Relaxed structures from a DFT study of a Mo vacancy near the interface of amorphous HfO2 on monolayer MoS2

They can include metastable forms and reference structures, such as a clean host or a free molecule. Learned potentials proposed many of the starting structures, and made any amorphous part.

A periodic cell (H8Hf46Mo15O96S32, charge +2), relaxed in r2SCAN+rVV10:
197
Lattice="12.6898 0 0 0 10.9897 0 0 0 19.6023" pbc="T T T"
S 12.486 9.756 1.359
S 7.746 1.393 1.543
S 10.949 1.435 1.501
S 9.402 4.125 1.511
S 12.606 4.051 1.532
S 7.783 6.888 1.527
S 11.023 6.865 1.462
S 9.358 9.672 1.484
S 1.56 1.328 1.566
S 4.623 1.371 1.647
S 3.066 4.163 1.642
S 6.207 4.168 1.561
S 1.437 6.832 1.614
S 6.143 9.635 1.649
S 4.562 6.966 1.705
S 2.501 9.308 2.856
Mo 12.544 0.428 2.981
Mo 12.607 5.892 3.046
Mo 9.417 5.974 3.037
Mo 10.996 8.742 2.984
Mo 9.382 0.489 3.052
Mo 1.475 3.165 3.146
Mo 7.816 3.242 3.083
Mo 10.987 3.222 3.088
Mo 6.23 5.987 3.139
Mo 7.825 8.716 3.093
Mo 6.214 0.471 3.185
Mo 4.683 3.238 3.17
Mo 3.114 0.59 3.301
Mo 3.042 5.928 3.27
Mo 4.763 8.703 3.333
S 11.02 6.901 4.544
S 12.599 9.517 4.453
S 10.981 1.351 4.599
S 9.414 4.167 4.629
S 7.881 6.888 4.643
S 9.453 9.621 4.558
S 1.413 1.351 4.715
S 7.854 1.423 4.659
S 3.074 4.064 4.744
S 12.561 4.117 4.667
S 6.29 4.162 4.691
S 1.489 6.78 4.703
S 4.712 1.467 4.802
S 4.715 6.854 4.815
S 6.371 9.646 4.793
S 3.088 9.661 4.805
H 9.075 10.069 6.707
O 2.42 2.021 7.147
H 11.097 7.424 7.123
H 9.028 3.402 7.16
O 11.825 10.629 7.185
O 12.022 2.559 7.28
O 9.089 10.804 7.329
H 6.256 5.426 7.428
O 12.029 7.506 7.358
O 6.657 6.311 7.511
Hf 10.684 1.179 7.569
O 1.54 4.763 7.567
O 3.571 6.636 7.58
O 5.271 3.874 7.743
O 4.25 9.8 7.745
O 8.932 2.786 7.906
O 1.848 9.79 7.916
O 5.103 1.09 8.232
Hf 3.546 4.738 8.247
Hf 3.038 0.523 8.305
Hf 0.978 2.861 8.319
O 10.96 4.981 8.318
Hf 12.594 9.284 8.376
Hf 0.042 5.822 8.548
O 7.507 8.979 8.455
Hf 6.535 2.588 8.648
Hf 3.192 8.229 8.61
Hf 5.916 10.208 8.826
O 1.23 7.527 9.012
O 7.44 0.673 9.223
Hf 7.148 7.046 9.241
O 0.987 1.111 9.258
O 10.453 0.685 9.449
O 9.053 6.426 9.405
O 10.642 8.839 9.378
Hf 9.038 10.054 9.404
O 2.917 3.179 9.518
O 7.419 4.391 9.526
O 5.229 8.099 9.539
Hf 9.555 4.393 9.599
O 0.528 4.252 9.863
O 3.65 5.539 10.123
O 3.107 0.16 10.292
O 0.377 9.708 10.323
O 12.145 6.543 10.426
O 5.885 2.538 10.504
O 11.072 3.18 10.562
O 2.991 8.278 10.736
O 8.385 8.536 10.831
O 5.729 10.576 10.758
Hf 10.159 7.346 10.927
O 8.502 2.65 10.996
O 6.436 6.223 11.059
Hf 1.099 0.514 11.168
Hf 0.818 7.944 11.155
Hf 10.256 1.566 11.326
Hf 4.552 6.967 11.284
O 8.82 10.932 11.302
Hf 7.044 1.064 11.418
Hf 2.891 3.974 11.417
O 10.207 5.333 11.361
Hf 6.79 4.164 11.539
Hf 12.152 4.666 11.622
Hf 3.983 10.189 11.847
O 1.47 5.408 11.936
O 1.737 2.296 12.059
O 11.585 8.267 12.111
O 11.997 0.752 12.198
O 4.828 4.26 12.256
O 5.179 8.598 12.465
O 2.009 10.239 12.463
Hf 8.213 9.297 12.753
O 4.484 0.628 13.037
O 6.804 2.436 13.027
O 8.141 4.682 13.021
O 9.231 7.393 12.974
O 1.453 7.88 13.012
O 3.708 6.554 13.127
O 7.08 10.878 13.169
O 9.759 1.691 13.301
O 12.26 3.568 13.35
O 9.907 9.832 13.521
O 12.145 6.141 13.611
O 2.742 4.013 13.656
Hf 1.748 6.068 13.966
Hf 11.019 7.936 14.046
Hf 11.137 0.351 14.139
Hf 1.281 2.59 14.123
O 5.974 5.956 14.185
Hf 8.489 3.025 14.276
Hf 4.986 7.754 14.321
Hf 5.851 0.894 14.438
Hf 4.597 4.465 14.427
Hf 8.008 6.289 14.381
O 7.142 8.324 14.382
Hf 1.563 9.451 14.365
O 12.211 9.579 14.555
O 1.664 0.541 14.653
O 3.524 9.116 14.82
O 4.753 2.512 15.136
Hf 11.526 4.782 15.144
O 9.948 6.169 15.117
O 12.405 1.761 15.348
O 0.894 4.563 15.301
O 1.353 7.532 15.359
O 7.481 1.793 15.532
O 10.144 3.275 15.456
O 7.765 4.533 15.512
O 3.393 5.814 15.463
O 5.677 10.32 15.678
O 10.145 0.537 15.823
O 9.851 8.727 15.882
O 2.225 2.598 16.1
O 11.944 6.591 16.346
O 5.21 7.811 16.355
O 7.803 6.936 16.467
O 5.242 4.513 16.617
Hf 7.055 8.909 16.573
O 1.602 9.68 16.629
Hf 1.241 0.724 16.704
Hf 3.861 9.519 16.833
Hf 11.183 2.106 17.031
Hf 4.191 2.469 17.097
O 11.79 4.112 17.148
Hf 10.121 7.112 17.082
Hf 0.78 7.742 17.215
O 8.04 10.543 17.198
O 3.302 0.535 17.299
Hf 1.181 3.994 17.273
Hf 7.143 5.087 17.322
O 12.029 0.132 17.418
Hf 3.756 5.996 17.433
Hf 10.212 10.185 17.361
Hf 7.705 1.575 17.498
O 1.571 5.938 17.837
O 3.031 7.926 17.802
O 5.76 1.583 17.945
O 11.556 8.462 17.927
O 0.502 2.225 18.012
O 3.198 4.005 18.064
O 9.705 1.306 18.208
O 7.775 3.459 18.16
O 9.13 5.679 18.241
O 5.622 9.444 18.157
O 8.897 8.499 18.256
O 5.609 6.141 18.547
H 5.82 10.337 18.484
H 9.508 4.854 18.568
H 5.763 7.035 18.882
H 8.747 8.223 19.165

A periodic cell (H8Hf46Mo15O96S32, charge +2), relaxed in r2SCAN+rVV10:
197
Lattice="12.6898 0 0 0 10.9897 0 0 0 19.6023" pbc="T T T"
S 10.734 1.585 1.544
S 9.145 4.268 1.545
S 7.544 7.026 1.543
S 10.734 7.009 1.469
S 9.096 9.83 1.498
S 4.386 1.536 1.584
S 7.535 1.536 1.573
S 1.257 1.582 1.563
S 12.318 4.221 1.569
S 2.833 4.294 1.623
S 5.986 4.288 1.553
S 1.218 6.891 1.574
S 4.37 7.058 1.644
S 5.936 9.794 1.589
S 12.475 9.725 2.015
S 2.514 9.544 2.409
Mo 12.345 6.074 3.045
Mo 10.576 8.81 3.038
Mo 9.159 0.628 3.1
Mo 12.324 0.813 3.134
Mo 4.455 3.365 3.148
Mo 7.568 3.383 3.113
Mo 10.703 3.387 3.14
Mo 5.988 6.105 3.133
Mo 9.156 6.106 3.074
Mo 7.556 8.876 3.097
Mo 5.952 0.61 3.159
Mo 2.82 0.804 3.211
Mo 1.23 3.369 3.166
Mo 2.817 6.062 3.236
Mo 4.58 8.816 3.252
S 12.463 9.673 4.174
S 2.696 9.725 4.464
S 10.737 7.035 4.611
S 9.143 9.767 4.615
S 7.574 1.548 4.671
S 10.695 1.561 4.699
S 2.868 4.228 4.731
S 6.024 4.294 4.7
S 9.134 4.32 4.684
S 12.309 4.325 4.688
S 1.274 6.928 4.681
S 7.6 7.035 4.653
S 1.196 1.596 4.77
S 4.43 1.577 4.769
S 4.468 7.006 4.779
S 6.075 9.801 4.778
H 9.037 10.042 6.755
H 11.141 7.39 7.15
O 11.892 10.552 7.073
O 2.515 2.009 7.18
H 9.135 3.347 7.166
O 12.108 2.508 7.265
O 12.084 7.47 7.34
H 6.318 5.375 7.443
O 9.161 10.774 7.365
O 6.728 6.257 7.515
Hf 10.779 1.124 7.562
O 1.61 4.73 7.576
O 3.646 6.582 7.609
O 5.342 3.828 7.763
O 4.322 9.761 7.76
O 9.041 2.731 7.912
O 1.913 9.758 7.873
O 5.184 1.046 8.233
Hf 3.117 0.488 8.297
Hf 1.054 2.824 8.326
Hf 3.615 4.682 8.27
O 11.029 4.943 8.303
O 7.587 8.937 8.449
Hf 12.662 9.252 8.351
Hf 0.11 5.786 8.542
Hf 3.258 8.196 8.598
Hf 6.612 2.541 8.653
Hf 5.99 10.163 8.831
O 1.285 7.51 8.99
O 7.516 0.629 9.237
O 1.043 1.061 9.245
Hf 7.226 7.002 9.238
O 10.567 0.616 9.445
O 9.13 6.384 9.403
O 10.719 8.79 9.365
Hf 9.119 10.01 9.412
O 7.504 4.342 9.524
O 5.31 8.06 9.537
O 2.977 3.141 9.551
Hf 9.635 4.347 9.593
O 0.582 4.219 9.851
O 3.738 5.484 10.145
O 3.174 0.124 10.288
O 0.443 9.679 10.301
O 12.227 6.506 10.428
O 5.962 2.496 10.508
O 11.148 3.134 10.556
O 3.06 8.238 10.716
O 8.462 8.491 10.832
O 5.798 10.536 10.761
Hf 10.237 7.3 10.924
O 8.581 2.603 10.995
O 6.51 6.178 11.056
Hf 0.886 7.925 11.144
Hf 1.171 0.48 11.159
Hf 10.336 1.519 11.32
Hf 4.63 6.939 11.269
O 8.903 10.889 11.304
Hf 7.123 1.02 11.418
Hf 2.989 3.927 11.442
O 10.286 5.29 11.356
Hf 6.875 4.12 11.54
Hf 12.232 4.621 11.621
Hf 4.053 10.158 11.847
O 1.546 5.34 11.944
O 1.813 2.25 12.064
O 11.657 8.236 12.106
O 12.072 0.71 12.197
O 4.924 4.195 12.28
O 2.071 10.189 12.448
O 5.242 8.562 12.466
Hf 8.289 9.252 12.753
O 4.553 0.596 13.036
O 6.891 2.389 13.029
O 8.222 4.641 13.025
O 9.31 7.349 12.975
O 1.529 7.831 12.999
O 3.785 6.501 13.109
O 7.151 10.829 13.164
O 9.839 1.654 13.296
O 12.334 3.524 13.351
O 9.978 9.79 13.528
O 12.22 6.102 13.612
O 2.827 3.962 13.67
Hf 1.826 6.023 13.96
Hf 11.096 7.896 14.044
Hf 11.209 0.312 14.138
Hf 1.357 2.545 14.121
O 6.056 5.913 14.188
Hf 8.571 2.984 14.277
Hf 5.05 7.7 14.314
Hf 5.929 0.855 14.431
Hf 4.681 4.419 14.435
Hf 8.089 6.25 14.387
O 7.216 8.282 14.38
Hf 1.634 9.406 14.354
O 12.287 9.541 14.546
O 1.743 0.495 14.647
O 3.595 9.071 14.809
O 4.836 2.467 15.145
Hf 11.604 4.741 15.146
O 10.029 6.133 15.125
O 12.484 1.714 15.349
O 0.974 4.521 15.298
O 1.421 7.489 15.349
O 7.559 1.75 15.529
O 10.223 3.233 15.457
O 7.847 4.497 15.517
O 3.479 5.787 15.454
O 5.745 10.28 15.668
O 10.219 0.502 15.82
O 9.962 8.683 15.887
O 2.304 2.55 16.098
O 5.277 7.77 16.349
O 12.029 6.536 16.363
O 7.884 6.91 16.48
O 5.321 4.476 16.618
Hf 7.113 8.873 16.56
O 1.68 9.635 16.62
Hf 1.312 0.678 16.698
Hf 3.928 9.476 16.822
Hf 11.261 2.06 17.031
Hf 4.267 2.414 17.102
O 11.871 4.063 17.147
Hf 10.215 7.074 17.093
Hf 0.867 7.693 17.214
O 8.115 10.488 17.192
O 3.372 0.489 17.304
Hf 1.264 3.947 17.269
Hf 7.22 5.05 17.324
O 12.109 0.087 17.427
Hf 3.835 5.952 17.43
Hf 10.299 10.147 17.355
Hf 7.784 1.527 17.492
O 1.664 5.888 17.832
O 3.105 7.887 17.804
O 5.84 1.522 17.94
O 11.669 8.417 17.948
O 0.582 2.182 18.009
O 3.282 3.955 18.062
O 5.689 9.411 18.145
O 9.778 1.256 18.206
O 7.84 3.415 18.156
O 9.21 5.636 18.24
O 9.033 8.471 18.291
O 5.683 6.113 18.543
H 5.884 10.313 18.452
H 9.591 4.807 18.553
H 5.838 7.009 18.872
H 8.908 8.176 19.197

A periodic cell (H8Hf46Mo15O96S32, charge +3, net moment 1 μB), relaxed in r2SCAN+rVV10:
197
Lattice="12.6898 0 0 0 10.9897 0 0 0 19.6023" pbc="T T T"
S 10.909 6.894 1.437
S 12.385 9.746 1.38
S 7.652 1.418 1.528
S 10.858 1.442 1.484
S 9.299 4.146 1.495
S 12.499 4.078 1.502
S 6.111 4.184 1.536
S 1.349 6.824 1.536
S 7.687 6.912 1.503
S 9.246 9.707 1.466
S 1.438 1.356 1.552
S 4.524 1.399 1.609
S 2.97 4.168 1.596
S 4.478 6.982 1.645
S 6.055 9.666 1.611
S 2.435 9.34 2.75
Mo 9.282 0.514 3.044
Mo 12.436 0.494 3.014
Mo 12.509 5.93 3.008
Mo 9.314 5.998 3.018
Mo 10.872 8.768 2.958
Mo 1.375 3.202 3.115
Mo 10.883 3.245 3.066
Mo 4.575 3.262 3.141
Mo 7.715 3.266 3.068
Mo 6.13 6.008 3.106
Mo 7.721 8.741 3.07
Mo 6.108 0.496 3.158
Mo 2.938 5.958 3.191
Mo 3.011 0.619 3.255
Mo 4.674 8.725 3.279
S 12.501 9.574 4.42
S 10.918 6.93 4.519
S 9.345 9.644 4.549
S 7.741 1.445 4.642
S 10.861 1.396 4.602
S 9.314 4.193 4.614
S 12.463 4.158 4.63
S 1.37 6.821 4.647
S 7.771 6.91 4.62
S 1.31 1.391 4.692
S 2.966 4.116 4.706
S 6.179 4.19 4.667
S 2.966 9.667 4.719
S 4.599 1.489 4.773
S 4.597 6.879 4.761
S 6.258 9.667 4.764
H 9.02 10.063 6.711
H 11.133 7.46 7.023
O 2.49 2.046 7.165
O 12.021 2.542 7.211
H 9.003 3.415 7.161
O 11.821 10.635 7.151
O 12.044 7.519 7.338
O 9.089 10.793 7.335
H 6.247 5.431 7.427
Hf 10.664 1.182 7.532
O 6.665 6.306 7.518
O 3.57 6.611 7.639
O 1.508 4.789 7.7
O 5.262 3.866 7.811
O 4.281 9.801 7.756
O 8.918 2.796 7.906
O 1.87 9.804 7.888
Hf 0.988 2.814 8.227
Hf 3.079 0.514 8.298
O 5.14 1.089 8.25
Hf 3.554 4.735 8.33
O 10.97 4.964 8.318
Hf 12.613 9.32 8.361
Hf 12.684 5.877 8.536
O 7.545 8.966 8.479
Hf 3.2 8.245 8.601
Hf 6.565 2.59 8.657
Hf 5.952 10.198 8.838
O 1.22 7.564 9.002
O 7.476 0.667 9.245
O 1.008 1.106 9.232
Hf 7.171 7.022 9.247
O 10.483 0.707 9.425
O 9.093 6.438 9.405
O 10.683 8.841 9.385
Hf 9.075 10.054 9.411
O 7.44 4.425 9.541
O 5.265 8.104 9.537
O 2.788 3.24 9.599
Hf 9.554 4.411 9.623
O 0.36 4.08 9.896
O 3.764 5.48 10.204
O 3.142 0.178 10.29
O 0.393 9.748 10.305
O 12.203 6.521 10.448
O 5.94 2.542 10.521
O 11.153 3.217 10.566
O 3.01 8.277 10.706
O 5.76 10.58 10.77
Hf 10.187 7.357 10.941
O 8.432 8.548 10.854
O 8.59 2.688 10.972
O 6.47 6.233 11.095
Hf 0.837 7.997 11.144
Hf 1.144 0.539 11.157
Hf 10.308 1.56 11.319
Hf 4.592 7.01 11.275
O 8.886 10.948 11.31
Hf 7.095 1.053 11.417
O 10.221 5.344 11.379
Hf 3.005 3.929 11.523
Hf 6.84 4.168 11.572
Hf 12.159 4.701 11.759
O 1.506 5.295 11.922
Hf 4.016 10.218 11.867
O 1.822 2.257 12.119
O 11.62 8.27 12.113
O 12.04 0.761 12.186
O 4.922 4.177 12.352
O 2.022 10.21 12.439
O 5.18 8.614 12.49
Hf 8.254 9.287 12.777
O 4.514 0.655 13.047
O 6.894 2.409 13.025
O 8.194 4.672 13.042
O 9.275 7.388 12.991
O 1.489 7.838 12.992
O 3.745 6.519 13.096
O 7.105 10.857 13.157
O 9.809 1.692 13.291
O 12.284 3.523 13.394
O 9.951 9.825 13.534
O 12.165 6.094 13.58
O 2.8 3.998 13.714
Hf 1.81 6.05 13.97
Hf 11.18 0.353 14.143
Hf 11.053 7.934 14.062
Hf 1.336 2.558 14.16
O 6.019 5.944 14.201
Hf 8.538 3.012 14.298
Hf 5.007 7.723 14.332
Hf 5.902 0.882 14.447
Hf 8.049 6.281 14.399
O 7.173 8.312 14.387
Hf 1.598 9.428 14.356
Hf 4.663 4.444 14.483
O 12.253 9.575 14.545
O 1.715 0.514 14.663
O 3.553 9.096 14.822
O 9.991 6.148 15.127
O 4.805 2.483 15.172
Hf 11.566 4.762 15.18
O 0.94 4.555 15.316
O 1.376 7.509 15.344
O 12.455 1.731 15.37
O 7.524 1.776 15.543
O 10.19 3.252 15.481
O 7.799 4.519 15.525
O 3.459 5.852 15.458
O 5.706 10.312 15.678
O 10.192 0.524 15.825
O 9.922 8.704 15.877
O 2.266 2.571 16.118
O 11.986 6.576 16.343
O 5.243 7.803 16.361
O 7.846 6.929 16.477
O 5.279 4.505 16.63
Hf 7.079 8.898 16.577
O 1.634 9.653 16.624
Hf 1.272 0.694 16.721
Hf 3.892 9.503 16.837
Hf 11.225 2.083 17.052
Hf 4.228 2.43 17.125
Hf 10.166 7.095 17.092
O 11.834 4.094 17.169
Hf 0.824 7.723 17.217
O 8.081 10.524 17.182
O 3.33 0.51 17.323
Hf 1.227 3.971 17.29
Hf 7.186 5.075 17.338
O 12.066 0.108 17.441
Hf 3.797 5.987 17.444
Hf 10.252 10.168 17.36
Hf 7.742 1.554 17.513
O 1.619 5.919 17.832
O 3.064 7.913 17.808
O 11.608 8.435 17.939
O 5.799 1.547 17.967
O 0.541 2.203 18.026
O 3.242 3.986 18.068
O 9.739 1.28 18.214
O 7.804 3.44 18.167
O 9.17 5.658 18.24
O 5.653 9.443 18.155
O 8.953 8.49 18.256
O 5.65 6.136 18.547
H 5.843 10.342 18.472
H 9.552 4.838 18.576
H 5.807 7.025 18.893
H 8.807 8.217 19.166

A periodic cell (H8Hf46Mo15O96S32, charge +3, net moment 1 μB), relaxed in r2SCAN+rVV10:
197
Lattice="12.6898 0 0 0 10.9897 0 0 0 19.6023" pbc="T T T"
S 10.853 6.829 1.429
S 12.368 9.644 1.437
S 1.365 1.354 1.54
S 7.651 1.376 1.494
S 10.83 1.379 1.478
S 6.073 4.122 1.542
S 9.253 4.093 1.491
S 12.465 4.07 1.477
S 7.639 6.853 1.492
S 9.205 9.648 1.473
S 4.539 1.393 1.557
S 2.94 4.089 1.572
S 4.47 6.893 1.611
S 6.063 9.617 1.569
S 2.975 9.685 1.597
S 1.373 7.183 2.117
Mo 10.831 8.712 2.943
Mo 9.246 0.465 3.041
Mo 12.389 0.466 3.045
Mo 9.253 5.951 3.018
Mo 2.98 0.46 3.103
Mo 6.115 0.46 3.108
Mo 1.331 3.202 3.114
Mo 4.526 3.189 3.141
Mo 7.679 3.198 3.062
Mo 10.851 3.196 3.054
Mo 12.33 5.825 3.055
Mo 6.1 5.959 3.108
Mo 7.684 8.674 3.061
Mo 3.038 5.824 3.164
Mo 4.538 8.749 3.204
S 1.3 7.109 4.208
S 12.48 9.625 4.452
S 1.304 1.319 4.625
S 7.703 1.384 4.641
S 10.808 1.37 4.601
S 9.267 4.132 4.602
S 7.713 6.861 4.63
S 10.826 6.877 4.553
S 9.309 9.592 4.553
S 4.543 1.357 4.698
S 2.928 4.056 4.734
S 6.137 4.115 4.661
S 12.409 4.095 4.658
S 4.538 6.842 4.727
S 3.028 9.622 4.702
S 6.191 9.623 4.688
H 9.031 10.075 6.71
H 11.208 7.475 6.963
O 2.502 2.063 7.172
O 12.03 2.549 7.2
H 9.021 3.425 7.165
O 11.833 10.642 7.151
O 12.112 7.528 7.3
O 9.106 10.8 7.339
H 6.254 5.439 7.434
Hf 10.676 1.189 7.539
O 6.676 6.313 7.523
O 3.569 6.624 7.636
O 1.511 4.806 7.689
O 5.269 3.885 7.822
O 4.297 9.813 7.795
O 8.934 2.807 7.911
O 1.883 9.813 7.912
O 5.159 1.104 8.249
Hf 0.998 2.824 8.221
Hf 3.094 0.522 8.291
Hf 3.561 4.752 8.337
O 10.984 4.983 8.32
Hf 12.631 9.333 8.367
Hf 0.009 5.889 8.547
O 7.562 8.974 8.487
Hf 3.214 8.257 8.611
Hf 6.574 2.601 8.659
Hf 5.973 10.212 8.844
O 1.231 7.574 9.021
O 7.496 0.681 9.249
O 1.007 1.121 9.231
Hf 7.182 7.028 9.252
O 10.502 0.712 9.431
O 9.106 6.448 9.415
O 10.702 8.84 9.38
Hf 9.094 10.058 9.414
O 7.452 4.441 9.546
O 5.283 8.105 9.546
O 2.784 3.268 9.605
Hf 9.565 4.423 9.627
O 0.375 4.096 9.895
O 3.775 5.502 10.209
O 3.151 0.211 10.291
O 0.402 9.764 10.314
O 5.951 2.554 10.524
O 12.211 6.533 10.459
O 11.165 3.229 10.566
O 3.025 8.299 10.715
O 5.773 10.595 10.772
O 8.451 8.561 10.861
O 8.602 2.701 10.974
Hf 10.201 7.365 10.951
O 6.485 6.246 11.107
Hf 1.155 0.56 11.156
Hf 0.845 8.014 11.152
Hf 10.321 1.574 11.322
Hf 4.607 7.026 11.284
O 8.901 10.96 11.313
Hf 7.11 1.067 11.419
O 10.231 5.352 11.387
Hf 3.012 3.949 11.529
Hf 6.849 4.181 11.575
Hf 12.171 4.714 11.759
O 1.518 5.317 11.926
Hf 4.024 10.239 11.862
O 1.829 2.279 12.124
O 11.631 8.288 12.121
O 12.052 0.78 12.192
O 4.93 4.197 12.357
O 2.033 10.235 12.443
O 5.191 8.637 12.491
Hf 8.272 9.305 12.782
O 4.525 0.671 13.047
O 6.904 2.425 13.026
O 8.2 4.688 13.045
O 9.29 7.403 12.999
O 1.501 7.861 12.998
O 3.758 6.54 13.112
O 7.118 10.874 13.16
O 9.82 1.708 13.293
O 12.294 3.543 13.401
O 9.967 9.842 13.541
O 12.174 6.112 13.576
O 2.808 4.019 13.718
Hf 1.822 6.071 13.975
Hf 11.193 0.37 14.146
Hf 11.069 7.948 14.074
Hf 1.346 2.578 14.166
O 6.025 5.968 14.213
Hf 8.547 3.027 14.299
Hf 5.023 7.755 14.335
Hf 5.91 0.9 14.447
Hf 8.056 6.297 14.399
O 7.186 8.331 14.387
Hf 1.613 9.453 14.359
Hf 4.671 4.465 14.489
O 12.267 9.592 14.557
O 1.726 0.538 14.671
O 3.566 9.123 14.83
O 9.994 6.159 15.131
O 4.812 2.503 15.174
Hf 11.573 4.783 15.174
O 0.946 4.584 15.322
O 1.405 7.531 15.348
O 12.465 1.754 15.376
O 7.532 1.794 15.544
O 10.2 3.272 15.481
O 7.804 4.534 15.526
O 3.455 5.853 15.474
O 5.721 10.329 15.677
O 10.201 0.546 15.826
O 9.924 8.725 15.883
O 2.272 2.6 16.127
O 11.99 6.63 16.308
O 5.254 7.822 16.363
O 7.857 6.946 16.477
O 5.286 4.52 16.639
Hf 7.095 8.918 16.578
O 1.643 9.678 16.631
Hf 1.279 0.72 16.728
Hf 3.904 9.528 16.844
Hf 11.231 2.111 17.052
Hf 4.235 2.458 17.128
Hf 10.169 7.113 17.093
O 11.835 4.134 17.169
Hf 0.83 7.752 17.212
O 8.091 10.547 17.19
O 3.339 0.536 17.324
Hf 1.229 4.006 17.295
Hf 7.194 5.093 17.337
O 12.075 0.132 17.448
Hf 10.26 10.195 17.361
Hf 7.747 1.575 17.515
Hf 3.806 6.011 17.451
O 3.073 7.932 17.807
O 1.603 5.954 17.876
O 5.805 1.576 17.963
O 0.54 2.24 18.027
O 11.615 8.448 17.952
O 3.244 4.02 18.079
O 9.749 1.306 18.215
O 7.814 3.461 18.17
O 9.178 5.677 18.246
O 5.668 9.448 18.151
O 8.956 8.507 18.25
O 5.663 6.164 18.544
H 5.86 10.332 18.503
H 9.555 4.852 18.575
H 5.821 7.063 18.864
H 8.805 8.25 19.164
